| Crystal | Space group | Case | Method | Result |
|---|---|---|---|---|
| indium oxide | C2/m | ε<sub>biax</sub> = -1.5% in the (001) plane | r²SCAN | E<sub>strained</sub> − E<sub>unstrained</sub> 5.421 meV per atom; mean biaxial stress (tension positive) -4.533 GPa |
| In<sub>4</sub>SnSe<sub>8</sub> | R3m | under uniaxial strain of +1.5% in the [1-100] direction | DFT-LDA | density of states within about 0.4 eV of the Fermi energy 0.407 states/eV per atom |